Computed values

H2 adsorbed on non-crystalline Si3N4 with 4.3 NH2 and 4.3 NH groups per square nanometre and MoOF3 grafted onto N by reaction of MoOF4 with a surface N-H group (HF released) (1.16 nm² cell) was studied in r2SCAN+rVV10 (remark: one patch of a glass that a learned potential made; the slab has a lower form), where its shortest adsorbate–surface H–F distance (H of the adsorbate, F of the surface) equals 2.53 angstrom and its net Bader charge of the adsorbed molecule equals 0.00 e.
Butanethiol adsorbed on amorphous SiO2 with 4.1 × 10¹⁴ F atoms/cm² (1.45 nm² cell) was studied in r2SCAN+rVV10 (remark: one patch of a glass that a learned potential made; the slab has a lower form), where its shortest adsorbate–surface H–F distance (H of the adsorbate, F of the surface) equals 2.35 angstrom and its net Bader charge of the adsorbed molecule equals 0.04 e.